* ordered In0.4Ga0.6P (Imm2, No. 44), +1.6% (100) biaxial strain: r2SCAN V/N 23 A^3/atom
* Ru4NiAl5 (C2/m): r2SCAN V/N 13 A^3/atom
* CaNi2As2 (P4/nmm, No. 129): PET-OMAD-S (machine-learned potential) V/N 16 A^3/atom
* ordered Sn0.4375Ge0.4375Si0.125 (P3m1, No. 156): PBEsol V/N 27 A^3/atom
* SrGa2P2 (P6_3/mmc, No. 194): PBEsol V/N 22 A^3/atom
* Al5InP2As4 (P3m1, No. 156): revTPSS V/N 23 A^3/atom
* V6MnCo (Cmmm, No. 65), atomic ordering with Cmmm symmetry: r²SCAN+rVV10 V/N 12 A^3/atom
* ZrTaSTe3 (P3m1, No. 156), +3% (0001) biaxial strain: r²SCAN+D3(BJ) V/N 28 A^3/atom
* Hg4BeSe2Te3 (R3m, No. 160): PBEsol V/N 30 A^3/atom
* SnS2 (P-6m2, No. 187): rev-vdW-DF2 V/N 23 A^3/atom
* Mg2MnWO6 (P21/c), no spin: PBEsol V/N 10 A^3/atom
* RuCuCo2Al4 (I4/mmm, No. 139): PBEsol V/N 12 A^3/atom
* MnI2 (C2/m, No. 12): r²SCAN+D3(BJ) V/N 34 A^3/atom
* MnCo3Ga2 (P-3m1, No. 164), pressure: 6 GPa: PBEsol V/N 11 A^3/atom
* PbSnZnSe3 (P2_1/m, No. 11): HSE06 V/N 29 A^3/atom
* CoNi4Cu2 (C2/m, No. 12): PBEsol V/N 11 A^3/atom